Calculated properties

A surface In atom (bonded to 4 O, and to 2 F of the adsorbate; 1.1 Å below the adsorbate-free surface's top heavy atom; one of 2 alike) beside reacted MoF6 (split into F5MoO (with O from the slab, on In) and F (on In)) on fluorinated bixbyite In2O3(111), with 3.4 bridging F per nm² (coverage 0.56 per nm²) was studied in r2SCAN ΔSCF on r2SCAN+rVV10 geometries (remark: its lab check passed, but had no case like this; its calibration, in a metal, may not carry over; other products may be lower), where its In 3d5/2 core ionization energy (relative to the vacuum level of the surface with no adsorbate, calibrated using one experimental peak) equals 450.20 eV.

(La, Sb) co-doped rutile TiO₂ with 1 La and 1 Sb on Ti sites in 16 formula units (most stable ordering identified (P1), optimized at zero stress, undistorted rutile axes labeled so that a ≤ b) was studied in LDA (remark: not checked against measurements; the rutile cell is partly reconstructed; the rutile cell can't hold a distortion that may lower it; undoped rutile TiO2 comes out much too soft; includes local shifts around the defects), where its average Ti polar off-centering along a equals 0.050 angstrom, its mean polar off-centring of titanium along the b axis equals 0.005 angstrom and its average c-axis polar displacement of titanium atoms equals 0.015 angstrom.

Within HISS, a Ta interstitial in beta-Si₃N₄ (total magnetic moment 2 μB for q = +3 and 3 μB for q = +2) (remark: such values missed their lab check) is found to have a classical (Franck-Condon) emission energy for radiative electron capture at charge +3 of 4.99 eV, a vertical photoionization energy for electron emission from charge state +2 of 5.98 eV, a vertical optical emission energy, defect to valence band, charge +2 before capture of 0.64 eV and a vertical photoionization energy for hole emission from charge state +3 of 1.64 eV.

Within transition-state theory with Eckart tunneling on PBE0-D3(BJ)//ωB97X-D3(BJ), the protonolysis channel of the gas-phase Ga(CH₃)₃ + CH₃C(O)OH reaction leading to Ga(CH₃C(O)O)(CH₃)₂ + CH₄ (remark: the same calculation in ωB97M-V missed its lab check on rates; overstated, as the saddle lies below the reactants) is found to have a log10 k_HPL at 100 °C (k in cm³/molecule/s) of -10.3, a log10 k_HPL at 200 °C (k in cm³/molecule/s) of -11.2, a log10 k_HPL at 300 °C (k in cm³/molecule/s) of -11.8 and a log10 k_HPL at 400 °C (k in cm³/molecule/s) of -12.1.

Within r2SCAN, substitutional Rh on the Ti site in hexagonal Ti₃SiC₂ [P6₃/mmc, hexagonal] (lowest-energy inequivalent site) (remark: not checked against measurements) is found to have a solution energy of Rh relative to bulk Rh and bulk Ti of 2.15 eV.

A defect pair of substitutional Sr on the Hf site and substitutional Sr on the Hf site in ordered Hf₀.₅Zr₀.₅O₂ [Pc, monoclinic] (-2 charge state, polar o-phase, Hf and Zr ordered on alternate (001) planes) was studied in r2SCAN, where its net atomic charge from Bader analysis for one O atom 3.0 Å from the center of the defect equals -1.31 e, its net atomic charge from Bader analysis for one O atom 3.1 Å from the center of the defect equals -1.34 e, its net atomic charge from Bader analysis for one Zr atom 3.1 Å from the center of the defect equals 2.63 e, its net atomic charge from Bader analysis for one O atom 3.5 Å from the center of the defect equals -1.36 e, its net atomic charge from Bader analysis for one O atom 3.6 Å from the center of the defect equals -1.32 e and its net atomic charge from Bader analysis for one O atom 3.9 Å from the center of the defect equals -1.33 e.

Si-Si bond cleavage in Si(OH)₃-SiH₂SiH₃ (a cluster model of silicon) by HF₂⁻ in aqueous solution (1 M etchant, 3 more waters treated explicitly, associative channel, distinct from the lowest-lying path found) was studied in ωB97M-V/C-PCM//B3LYP-D4 (remark: this method missed its lab check), where its free energy of activation ΔG_act (25 °C, max. rise from reactants or any prior minimum) equals 47.5 kJ mol⁻¹.

Within HSE06 ΔSCF on r2SCAN geometries, an O atom (neighbours Ga at 1.96 Å (which has 4 O), In at 2.07 Å (5 O), In at 2.08 Å (5 O); 3.62 Å from the defect) at interstitial H (charge -1; as H on metal; nearest metals Ga at 1.7 Å, In at 2.3 Å, Ga at 2.9 Å, Ga at 3.2 Å and In at 3.3 Å) in amorphous ternary oxide containing indium and gallium in a mole ratio of 3 to 1 (remark: not checked against measurements; a learned potential made the glass; usually not the lowest form at this charge; without the cell's charged background, about 0.2 eV higher per unit of positive charge) is found to have a XPS chemical shift ΔE_b of the O 1s level relative to its mean in the defect-free film of -0.62 eV.

N₂O adsorption on OH- and H-covered Ge(100)-2×1, one OH and one H per dimer, all OH on the same side of the row (associative (non-dissociative) adsorption at 0.78 nm⁻²) was studied in r2SCAN+rVV10 (remark: at best metastable, as a reacted form is lower in r2SCAN+rVV10), where its shortest donor-H-to-acceptor distance in O-H···N hydrogen bonds from the surface equals 2.12 angstrom, its largest Δr(N–O) upon adsorption equals -0.007 angstrom and its largest change in N–N bond distance upon adsorption equals 0.001 angstrom.

the breaking of the Si-N bond of Si(OSiH₃)₂(NH₂)-NHSiH₃ by HF together with H₃PO₄ in water (silicon oxynitride cluster model) (3 extra explicit H2O, [preassociated etchant] = 1 M, associative mechanism) was studied in r2SCAN-D4/SMD//B3LYP-D4 (remark: this method missed its lab check; probably overstates the barrier, as another protonated group would leave first; ωB97M-V's Si-N barriers are far below those from measured etch rates), where its free energy of activation ΔG_act (25 °C, max. rise from reactants or any prior minimum) equals 70.5 kJ mol⁻¹ and its lg(k/s⁻¹) per bond from Eyring theory at 25 °C and c(preassociated etchant) = 1 mol/L equals 0.4.

Within r2SCAN, manganese substituted for silicon at the coherent interface between C54-phase TiSi₂(001) and oxygen-terminated alpha-quartz SiO₂(0001) (one solute atom per 0.59 nm², matched at 1:1 surface cells, rotated by 0.1°, SiO₂ strained by -2.9% and -3.4%, with a the shortest axis and c the longest) (remark: not checked against measurements; an idealized interface, with no sites tried inside the SiO2) is found to have an impurity segregation energy at the most favourable site with respect to a substitutional lattice site in bulk TiSi₂ (negative = exothermic) of -1.58 eV.

the reaction RhCl(CO)* → RhCl* + CO* on Si-terminated MnP-type RhSi(011) (b < a < c) with 15.2 Si per nm² preadsorbed (A = 1.58 nm²) was studied in optB88-vdW//rev-vdW-DF2 (remark: the same calculation in rev-vdW-DF2 missed its lab check on clean surfaces' barriers; the barrier may be too high, as the path starts above the reactants' lowest state; the clean surface was searched harder than the layer; the clean surface's value is doubtful), where its difference in gas-referenced transition-state energy between the covered and clean surfaces (covered − clean) equals -0.13 eV.

Within HSE06-D3(BJ)//r2SCAN+rVV10, the reaction O-Al(OiPr)2* + H2O → O-Al(OH)(OiPr)* + iPrOH (co-reactant's ligand exchange; following O-H* + Al(OiPr)3 → O-Al(OiPr)2* + iPrOH; the grafted Al is bonded to one O and two OH of the surface) on hydroxylated α-Al₂O₃(0001) with 15.3 bridging OH/nm² (surface supercell of 1.37 nm²) (remark: r2SCAN+rVV10 missed its lab check on barriers) is found to have a forward reaction barrier from the adsorbed state of 0.40 eV, a TS energy vs. separated reactants of -0.22 eV, a ΔE‡_rev (adsorbed products) of 0.07 eV and an overall activation energy, largest rise from any state to a later one, with desorption included of 0.79 eV.

Within HSE06, W on Ga's site with added H near the interface of amorphous HfO2 on amorphous InGaZnO4 (1.4 Å into the amorphous InGaZnO4 from interface 1) (remark: one site in one model; shallow levels aren't counted; includes a wider rearrangement of the stack) is found to have a charge state stable throughout the band gap of amorphous InGaZnO₄ of 4 e.

An O atom (bonded to 3 Ga; to 2 Ga without the defect; 3.86 Å from the defect) at interstitial H (charge -1; as H on metal; nearest metals Ga at 1.7 Å, In at 2.1 Å, Zn at 3.5 Å, Ga at 3.6 Å and Ga at 3.8 Å) in amorphous oxide with a metal composition of In:Ga:Zn = 1:2:1 was studied in r2SCAN (remark: such values missed their lab check; a learned potential made the glass; usually not the lowest form at this charge; includes a lasting rearrangement of the glass), where its ¹⁷O C_Q equals 5.63 MHz and its EFG asymmetry parameter η equals 0.85.

Within optB88-vdW on rev-vdW-DF2 geometries, an ordered monolayer of the thiol C11H22S (R-SH → RS* + ½ H2, R = undec-10-enyl) on unmodified iridium (111) (3.93 molecules per square nanometre, with 1 in the computational cell) (remark: not checked against measurements; noisy by about 0.05 eV) is found to have a φ (uncoated substrate) of 5.76 eV.

Within r2SCAN ΔSCF on r2SCAN+rVV10 geometries, a Br atom (bonded to Si) of intact adsorbed SiBr4 on bare Ru(0001) (coverage 0.99 per nm²) (remark: not checked against measurements; at best metastable, as a reacted form is lower; a charge-transfer final state, so the main line may lie higher) is found to have a Br 3d5/2 BE shift (after adding the work function of the surface without adsorbates, reference: Br attached to Si in SiBr₄ vapor) of -1.49 eV and a Br 3d5/2 BE shift due to final-state effects, referenced to Br bound to Si in SiBr₄ vapor (WF of the adsorbate-free surface added to the BE) of -2.59 eV.

the gas-phase conversion of SnClF to SnF₂ via protonolysis by HF with release of HCl was studied in PBE0-D3(BJ)//ωB97X-D3(BJ) (remark: the same calculation in ωB97M-V missed its lab check on activation energies; the saddle lies below the separated products), where its enthalpic barrier at 298 K from infinitely separated reactants along the singlet reaction path equals -11.2 kJ mol⁻¹.

Within PBEsol, the band of the Hf-O stretch of OH bonded to Hf (one mode per cell) at the reacting site before the step O-H* + TaCl5 → O-TaCl4* + HCl on OH-covered monoclinic HfO₂(-111) (2.3 terminal OH nm⁻², 2.3 bridging OH nm⁻²) (simulation cell of 1.3 nm²) (remark: not checked against measurements; less sure, as it couples to atoms that were held) is found to have a per-cell infrared absorption intensity for light polarized normal to the surface of 23 km/mol.

Within HSE06-D3(BJ)//r2SCAN+rVV10, the reaction La(CH3CN)* + CH3CN(g) → La(CH3CN)2* at a top La atom (originally bonded to 9 F) on LaF₃(0001) (cell area 1.33 nm²) (remark: not checked against measurements; a state may be metastable) is found to have a reaction energy of the ligand's uptake of -0.06 eV.

Within G0W0@ωB97X-D3(BJ)//ωB97X-D3(BJ), gaseous GaMe2(NCO) (name: (isocyanato)dimethylgallium) (remark: not checked against measurements) is found to have a negative of the energy of occupied level 8 relative to vacuum, counted from the highest, degenerate levels grouped of 17.5 eV, a negative of the energy of occupied level 9 relative to vacuum, counted from the highest, degenerate levels grouped of 22.4 eV, a negative of the energy of occupied level 10 relative to vacuum, counted from the highest, degenerate levels grouped of 22.6 eV, a negative of the energy of occupied level 11 relative to vacuum, counted from the highest, degenerate levels grouped of 26.4 eV, a negative of the energy of occupied level 12 relative to vacuum, counted from the highest, degenerate levels grouped of 28.2 eV and a negative of the energy of occupied level 13 relative to vacuum, counted from the highest, degenerate levels grouped of 33.1 eV.

Within r2SCAN+rVV10, one Se atom on free-standing graphene with a trivacancy (at the transition state for permeation) (remark: bonds of the sheet break open) is found to have an ω_max of the guest (harmonic, fixed sheet) of 328 cm^-1 and a wavenumber of the guest's 2nd highest vibration in the harmonic approximation (sheet immobilised) of 254 cm^-1.

Within rev-vdW-DF2, atomic Ni adsorbed on Si-terminated NiSi2(111) precovered with 5.2 Cl per nm² (1.15 nm² cell) is found to have a shortest Ni–Si bond length between adsorbate and surface of 2.19 angstrom and a minimum Ni(ads)-Ni(surf) bond distance of 2.57 angstrom.

Within r2SCAN, a Zn atom (bonded to 4 O; 2.47 Å from the defect) at interstitial H (charge +1; as a hydroxyl; nearest metals Zn at 2.4 Å, Zn at 2.5 Å, Zn at 2.5 Å, Zn at 2.6 Å and Zn at 2.8 Å) in amorphous Ga-Zn oxide (Ga:Zn = 1:5) (remark: such values missed their lab check; a learned potential made the glass; includes a lasting rearrangement of the glass) is found to have a ⁶⁷Zn NQCC (C_Q) of 17.8 MHz and an EFG asymmetry parameter η of 0.80.